With r2SCAN, we obtain for a freestanding 0.64 nm thick membrane with (111) surface orientation, made of TaC [Fm-3m] (atomic layers: 5, termination: Ta on both faces) a DOS at EF of 0.431 states/(eV atom). Calculations on the first intermediate in the aqueous oxidation of the Si-C bond of Si(OH)F2-CH2SiH3 (a cluster model of SiC or SiCO) by peracetic acid (3 further explicit waters, etchant at 1 mol/L, multistep oxidation; at this point: adduct) with ωB97M-V/SMD//B3LYP-D4 yield a WBI of the Si–C bond to the leaving group of 0.75, an intrinsic atomic orbital partial charge on the central silicon atom of 1.87 e and an intrinsic atomic orbital (IAO) charge of the departing carbon of -1.12 e.